Simulation summary

Cu2ZnGeTe3Se (space group P1) by SevenNet-l3i5 (machine-learned potential) -> bulk modulus 52 GPa
Ir2InAl (space group P4/mmm) by PBEsol (remark: without LO-TO splitting) -> highest Γ-point phonon frequency 357 1/cm
CuAl3As2Se2 (space group P-4m2) by PBEsol -> calculated band gap 0.92 eV
Ti2VSi3 (space group Amm2), -0.8% biaxial strain in the (100) plane by LDA -> density of states N(E) averaged over approximately EF ± 0.2 eV 0.634 states/eV per atom
AgZn2Ga (space group R3m) by optB88-vdW (remark: doubtful: it includes the strain energy of another functional's geometry) -> E_f 0.02 eV per atom
CsHf2N3 (space group P-3m1) by PBE0-1/3 -> calculated band gap 3.34 eV
CaMoAsO6 (space group P312) by vdW-DF2 (remark: doubtful) -> E_f -2.21 eV per atom
ZrAgSn (space group P63mc) by LAK -> calculated band gap 0.00 eV
PbBi2SnO6 (space group R3) by LDA -> V/N 15.3 Å³/atom
Zr4AlC2P (space group P-6m2) by PBEsol -> V/N 16.2 Å³/atom
Cu7Al (space group P-6m2), at the lattice parameters of Zn7Al by HSE06 -> density of states N(E) averaged over approximately EF ± 0.2 eV 0.230 states/eV per atom
Na2PH (space group I4mm) by MS2 -> harmonic average of the effective mass of holes over crystal directions 0.620 m_e
MoHfTaC3 (space group Imm2) by PET-OMAD-S (machine-learned potential) -> lowest q = 0 optical phonon frequency ν_opt (minus sign if imaginary) 74.58 1/cm
CrC2 (space group P6/mmm), at the lattice parameters of CrB2 by MACE-MPA-0 (machine-learned potential) -> lowest q = 0 optical phonon frequency ν_opt (minus sign if imaginary) -266.6 1/cm
rutile SnO2 (space group P42/mnm), +1.5% biaxial strain in the (100) plane, other dimensions held by PBEsol+D3(BJ)-ATM+SOC -> energy difference ΔE with respect to the unstrained lattice 7.738 meV atom⁻¹, direction-averaged in-plane stress σip (positive for tension) 6.643 GPa
kesterite-type Cu2ZnSnSe4, (001)-plane biaxial strain: +2% by PBEsol -> lowest q = 0 optical phonon frequency ν_opt (minus sign if imaginary) 58.30 1/cm, mean κ_lat (T = 300 K) 6.674 W/(m·K), phonon thermal conductivity perpendicular to the c-axis at 300 K 6.773 W/(m·K), κL,c(300 K) 6.477 W/(m·K), mean κ_lat of the monoisotopic crystal at T = 300 K 6.753 W/(m·K) [lab value: unstrained Cu2ZnSnSe4 (I-4): thermal conductivity 3.2 W/(m K)]
GaAl2NP2 (space group P3m1) by PET-OMAD-S (machine-learned potential) -> Voigt–Reuss–Hill shear modulus 46.89 GPa, aggregate Young's modulus Y (VRH) 121.7 GPa, C11 161.9 GPa, C12 65.49 GPa, C13 59.29 GPa, C33 218.3 GPa
Cs2AuP (space group Cmcm) by PBEsol -> average electron effective mass 0.37 m_e
Ba2SSe (space group R3m) by PBEsol (remark: without LO-TO splitting) -> highest Γ-point phonon frequency 203 1/cm
BaLu2Ag3 (space group P4/mmm) by LDA -> density of states N(E) averaged over approximately EF ± 0.2 eV 0.633 states/eV per atom
Hg8S3Se5 (space group R3m) by Stillinger-Weber (force field) (remark: without LO-TO splitting) -> highest Γ-point phonon frequency 339 1/cm
Hg5Se4Te (space group R3m), -2.4% uniaxial deformation along [0001] by r2SCAN -> lowest q = 0 optical phonon frequency ν_opt (minus sign if imaginary) 13.81 1/cm
K3ClBr2 (space group P-3m1), external pressure of 2 GPa by r2SCAN (remark: without LO-TO splitting) -> highest Γ-point phonon frequency 190 1/cm
Ac2Lu2Te3S3 (space group Cm) by HSE06 -> V/N 29.5 Å³/atom